crystal & symmetry & case & method & remark & result & measured \\
\hline
ordered Cd$_{0.25}$Hg$_{0.75}$Se & P$\bar{4}$3m & - & Stillinger-Weber (force field) & without LO-TO splitting & highest-frequency Γ mode without LO–TO splitting 233 1/cm & - \\
GeSi$_2$N$_4$ & P2$_1$/m & at 10 GPa & DFT (PBEsol) & - & maximum first-shell bond length around nitrogen 1.826 Å; (V − V$_0$)/V$_0$ -4.051 % & - \\
Sn2GeSe6 & P-31m & +1.2% biaxial strain in the (0001) plane & DFT (LDA) & - & E(ε) − E(0) 2.441 meV/atom; mean in-plane stress (negative in compression) 1.289 GPa & - \\
Ca2AsF & P-3m1 & - & GLLB-SC & - & electron effective mass 0.34 mₑ & - \\
SnSi$_3$CGe$_3$ & Cm & -0.75% biaxial strain in the (001) plane & DFT (PBE) & - & E(ε) − E(0) 1.015 meV/atom; mean in-plane stress (negative in compression) -1.093 GPa & - \\
ordered Hg$_{0.5}$Zn$_{0.5}$Te & P3m1 & - & DFT (PBEsol) & - & average volume per atom 31 Å3/atom & - \\
Sn$_4$PbS$_5$ & I4/mmm & - & PET-MAD-S 1.6 (machine-learned potential) & - & average volume per atom 25 Å3/atom & - \\
In$_6$As$_3$SbP$_2$ & P31m & -2% uniaxial strain along [0001] & PET-OMAD-S+D3(BJ) (machine-learned potential) & - & average volume per atom 27 Å3/atom & - \\
MnSiN$_2$ & Pna2$_1$ & spins alternating (001) planes & DFT (r2SCAN) & - & highest spin moment of any atom 3.933 μB; energy referenced to the solution from a ferromagnetic initial guess -136.6 meV per Mn atom & - \\
Al3B3N5As & Amm2 & - & DFT (r2SCAN) & - & average volume per atom 12 Å3/atom & - \\
beta-SnF$_2$ & - & - & SevenNet-l3i5 (machine-learned potential) & - & E$_{form}$ -2.3 eV/atom & SnF2 (monoclinic, C2/c): formation enthalpy -649 kJ/mol \\
NiRu$_2$Si$_6$ & P$\bar{3}$m1 & - & DFT (LDA) & - & density of states within about 0.2 eV of the Fermi energy 0.404 states/eV per atom & - \\
Sn$_3$Mg$_3$S$_5$Se & P3m1 & - & DFT (PBE) & - & calculated E$_g$ (direct) 0.614 eV & - \\
zinc-blende Si$_{0.5}$Ge$_{0.5}$ & - & - & DFT (r2SCAN) & - & calculated bandgap 0.8 eV & Si0.5Ge0.5 (alloy, amorphous): optical gap 1.45 eV (film, hydrogenated a-Si,Ge:H, about 50 at.% Ge, glow discharge, Tauc plot) \\
Ga4Al3As7 & Cm & +1.2% biaxial strain in the (100) plane & DFT (LDA) & - & maximum first-shell bond length around arsenic 2.464 Å; strain component in the direction normal to (100) -0.672 % & - \\
HgCdSe2 & P3m1 & - & rev-vdW-DF2 & - & average volume per atom 30 Å3/atom & - \\
LiAuS2 & Pnnm & - & DFT (PBEsol) & doubtful & mean bond length between the Au site and its 4 nearest neighbours 2.382 Å & - \\
BaSrZr2O6 & Pmm2 & - & DFT (PBEsol) & - & static relative permittivity 110 & - \\
FePt2Ni & Cmmm & - & DFT (PBEsol) & - & maximum first-shell bond length around iron 2.701 Å & - \\
ordered WS$_{1.75}$Se$_{0.25}$ & P3m1 & - & DFT (PBE) & - & calculated bandgap 0.7 eV & - \\
NbSe2 & - & sheet, +3% uniaxial strain along a shortest lattice vector & DFT (r2SCAN) & - & electron work function 5.1 eV & - \\
NiFeW$_6$ & Pm$\bar{3}$ & - & DFT (PBE) & - & D$_{calc}$ 16.91 g/cm^3; nearest-neighbor distance averaged over all atoms 2.531 Å; length of lattice vector a 4.927 Å; mean bond length between the W site and its 14 nearest neighbours 2.863 Å & - \\
Ti$_3$WSi$_4$ & Pmm2 & - & PET-MAD-S 1.6 (machine-learned potential) & - & softest optical mode frequency at q = 0 (negative if unstable) 72.04 1/cm & - \\
AgGaTe2 & R3m & - & RPBE+SOC & - & calculated bandgap 0.0 eV & AgGaTe2 (chalcopyrite, I-42d): band gap 1.32 eV (direct) \\
AlGa$_2$Sc$_3$N$_6$ & Cm & -0.8% biaxial strain in the (100) plane & DFT (PBE) & - & average volume per atom 13 Å3/atom & - \\
ScBP$_2$ & P$\bar{3}$m1 & - & DFT (LDA) & doubtful: it includes the strain energy of another functional's geometry & E$_{form}$ -0.6 eV/atom & - \\
ScLuO$_2$Br$_2$ & P4mm & - & SevenNet-l3i5+D3(BJ) (machine-learned potential) & - & isotropic shear modulus μ (Hill approximation) 24.37 GPa; aggregate Young's modulus Y (VRH) 61.95 GPa; elastic constant C$_{11}$ 155.2 GPa; elastic constant C$_{12}$ 44.05 GPa; elastic constant C$_{13}$ 17.03 GPa; elastic constant C$_{33}$ 38.51 GPa & - \\
InGa$_5$P$_6$ & P3m1 & - & GFN1-xTB (tight binding) & without LO-TO splitting & highest-frequency Γ mode without LO–TO splitting 367 1/cm & - \\
TaTi3Si2Ge2 & Pmmm & - & DFT (PBEsol) & - & density of states within about 0.2 eV of the Fermi energy 0.621 states/eV per atom & - \\
Mo$_2$Ti$_2$C$_3$ & R3m & - & PET-OMat-S (machine-learned potential) & - & softest optical mode frequency at q = 0 (negative if unstable) 71.70 1/cm & - \\
Cd2SnS2Se & P3m1 & - & PET-OMAD-S (machine-learned potential) & - & E$_{form}$ -0.4 eV/atom & - \\
SnSi$_5$C$_6$ & P3m1 & - & PBE+D3 & - & average volume per atom 11 Å3/atom & - \\